DFT results

GGA-PBE predicts that ordered Cd₀.₅Zn₀.₅Se₀.₅Te₀.₅(112̄0) surface [R3m] (slab thickness = 10.9 Å) has a surface energy of 0.25 J/m2. GGA-PBEsol predicts that hexagonal CdTe has a lattice constant a of 4.592 Å, a lattice constant c of 7.530 Å, a density of 5.797 g/cm³, a mean distance to the nearest neighbour of 2.815 Å and a shortest distance between two atoms of 2.815 Å. In the lab, CdTe (P63mc) shows a = 4.57, c = 7.47 Å (wurtzite, 298 K) and a density of 5.9 g/cm³ (wurtzite, 300 K). GGA-PBEsol gives wurtzite AsGa(101̄0) surface [P6₃mc] (slab thickness = 3.5 Å) an electron affinity of 3.59 eV. As measured, AsGa (F-43m) has an electron affinity of 4.07 eV (p-type). RPBE predicts that the (111) surface of Cu3Pt [Pm-3m] (8.6 Å film) has a work function of 4.78 eV. LDA predicts that CrGaS2Br2 [Pmm2] (remark: doubtful: the gap is so narrow that the bands may be inverted) has a hole mass (harmonic mean over directions) of 3.946 m_e. BLYP gives beta-GaN(110) surface (slab thickness = 8.0 Å) a calculated smallest direct gap of 1.529 eV. When bulk GaN (cubic, F-43m) is measured, the band gap is 3.3 eV. r²SCAN+D3(BJ) gives Al2SeS [P3m1] (remark: doubtful: it includes the strain energy of another functional's geometry) a formation energy of -0.93 eV/atom. WC predicts that La4CuNiO8 [Cmmm] has a largest spin moment on one atom of 0.414 μB. PET-MAD-S 1.6 (machine-learned potential) gives ordered In₀.₅Ga₀.₅Se(110) surface [P4/mmm] (slab thickness = 5.8 Å) a surface energy of 0.21 J/m2. r²SCAN+SOC predicts that the (11-20) surface of hcp Re [P63/mmc] (8.3 Å film) has a work function of 4.55 eV. Measurements on the (11-20) surface of Re (P63/mmc) find a work function of 5.08 eV (single crystal, (11-20) face, clean surface, field emission). GGA-PBE gives Lu₂O₇Si₂(110) surface [C2/m] (slab thickness = 16.0 Å) a mean distance to the nearest neighbour of 1.744 Å, a distance between the film's outermost nuclei of 14.97 Å and a shortest distance between two atoms of 1.627 Å. LAK predicts that a neutral Si vacancy (site 1 of 2) in C₂SiV [P3m1] (supercell size: 32 atoms) (remark: doubtful: the average over energy may be far from the value at the Fermi level itself, and can even change the other way) has a density of states within about 0.4 eV of the Fermi level of 0.403 states/eV per atom. GGA-PBE gives In-site Cd (site 1 of 2) in ordered In₀.₅Ga₀.₂₅Al₀.₂₅N [I4̄] (site fraction 1/8) (remark: doubtful) a net spin moment of the cell of 0.991 μB. LDA gives C₃GeSi₃Sn(112̄0) surface [P3m1] (slab thickness = 8.3 Å) an ionization energy of 4.66 eV. GGA-PBEsol gives a neutral He interstitial in sillimanite (Al2SiO5) [Pnma] (32-atom cell, from the pure elements) a formation energy of 0.92 eV. PBE+D3(BJ) gives SbScSe₂Te [R3m] (remark: without LO-TO splitting) a highest zone-center phonon frequency of 254 cm-1.